[MS0] PtI3 (C2/c): computed bandgap = 0.60 eV